Mo incorporated on an interfacial Ni lattice site in a commensurate NiAl(110)/Ru(0001) heterostructure, preferred site, one solute per 0.93 nm², interface cell of 8:15 surface cells, relative rotation 30°, strain applied to Ru -0.2% and -2.2%; DFT-r2SCAN (remark: an idealized interface, with no sites tried inside the Ru); shortest Mo-Ru distance from the solute: 2.35 Å; shortest Mo-Ni distance from the solute: 2.56 Å; shortest Mo-Al distance from the solute: 2.62 Å; Bader charge of the Mo solute: -0.65 e; Hirshfeld magnetic moment of the Mo solute: 0.00 μB; Voronoi volume of the Mo solute: 13.8 Å³